Simulation summary

- graphite (C) (space group P63/mmc): r2SCAN+rVV10 real permittivity ε′ at 633 nm 4.7, optical dielectric constant (imaginary part, 633 nm) 5.8